Simulation summary

Compound	Symmetry	Case	Theory	Remark	Energy of substitution [eV]
HgCd3SeTe3	R3m	Se-site P, 1 out of 4	DFT (LDA)	doubtful	1.36
spinel Ga2ZnO4	-	Zn-site Cu, 1 out of 4	DFT (PBEsol)	-	2.73